Computed values

According to PET-OMat-S (machine-learned potential), AuNa3Cl4 (I4/mmm) has a shear modulus (Hill average) of 10.02 GPa, a Young's modulus (Hill average) of 26.99 GPa, an elastic constant C11 of 48.00 GPa, an elastic constant C12 of 21.41 GPa, an elastic constant C13 of 23.86 GPa and an elastic constant C33 of 34.09 GPa.
According to PET-OMat-S (machine-learned potential), R8 Ge ((11-20)-plane biaxial strain: -2.25%) has an energy relative to the unstrained cell of 7.635 meV/atom and a mean in-plane stress, positive in tension of -2.571 GPa.
According to PET-MAD-S 1.6 (machine-learned potential), AlInN2 (P-4m2) has an elastic constant C44 of 126.1 GPa, a Poisson's ratio (Hill average) of 0.279, a Vickers hardness (empirical estimate) of 13.57 GPa, a longitudinal speed of sound in a polycrystal of 7.291 km/s, a transverse speed of sound in a polycrystal of 4.036 km/s and an elastic Debye temperature of 572.7 K.
At the PBE level, NiPtHf2Ge2 (P-4m2) ((001)-plane biaxial strain: +2%) shows a mean in-plane stress, positive in tension of 3.994 GPa.